DFT results

According to PBEsol+DMFT at 600 K with a fixed double counting, paramagnetic, Ni2FeSe3 [Pmmn] (double counting: fixed, kelvin: 600) has an E_g (DMFT, paramagnetic) of 0.0 eV, a DMFT local moment m_loc on long timescales of 2.00 μ_B and a DMFT instantaneous local magnetic moment of 2.51 μ_B.
According to r2SCAN+DMFT at 600 K with a fixed double counting, paramagnetic, rhombohedral V₃Tc₃MnRu [R3̄m] (double counting: fixed, kelvin: 600) has an E_g (DMFT, paramagnetic) of 0.0 eV and a largest single-axis instantaneous local moment from dynamical mean-field theory of 2.91 μ_B.
According to r2SCAN+DMFT at 600 K with a fixed double counting, paramagnetic, Ti2FeZn3 [P63/mmc] (double counting: fixed, bands: r2scan, kelvin: 600) has an E_g (DMFT, paramagnetic) of 0.0 eV, a DMFT mass enhancement of 1.49, a Sommerfeld constant per formula unit calculated within DMFT of 35.4 mJ/(mol K²), a largest long-time local moment (z component, paramagnetic DMFT) of 0.69 μ_B and a largest single-axis instantaneous local moment from dynamical mean-field theory of 1.88 μ_B.
According to r2SCAN+DMFT at 600 K, paramagnetic, Z phase (CrTaN) (double counting: following, bands: r2scan, kelvin: 600) has an E_g (DMFT, paramagnetic) of 0.0 eV, a DMFT mass enhancement of 1.15, a Sommerfeld constant per formula unit calculated within DMFT of 2.4 mJ/(mol K²), a DMFT local moment m_loc on long timescales of 0.10 μ_B and a DMFT instantaneous local magnetic moment of 1.81 μ_B.